- initially clean rutile GeO$_2$(110) with 5.6 adsorbed HCl molecules per nm², removal of one surface atom as H2O(g), lateral cell area of 1.07 nm²: r2SCAN+rVV10 (remark: not checked against measurements; an upper bound; sensitive to the slab's thickness) removal energy (at the easiest site found, with any ligands taken from the surface) 1.01 eV
- reconstructed F/NH-containing amorphous Si$_3$N$_4$ with 5.2 nm⁻² of adsorbed HF, removal of one surface atom as SiF4(g), lateral cell area of 1.16 nm²: HSE06//r2SCAN+rVV10 (remark: not checked against measurements; a rebuilt layer, which a real surface needn't reach; an upper bound; one patch of a glass that a learned potential made) removal energy (at the easiest site found, with any ligands taken from the surface) 2.77 eV